DFT results

compound  symmetry  system  functional  remark  result
ordered Hf0.5Zr0.5O2  Pc, #7  C–H complex (C_O–H_i), 2Hf+2Zr-coordinated O site (mean 2.19 Å), net spin polarization 1 μB in the 0 charge state and 0 μB in the -1 charge state, 0 state taken in its metastable configuration  DD-r2SCAN  one charge is never the lowest (negative U); such values missed their lab check  emission linewidth at 0 K for electron capture by the 0 charge state 0.52 eV
α-Al2O3  R-3c  Na on Al's site, net spin 3 μB at charge +1 and 2 μB at charge 0  DD-r2SCAN  the spin is unsure; such values missed their lab check  emission linewidth at 0 K for electron capture by the +1 charge state 0.73 eV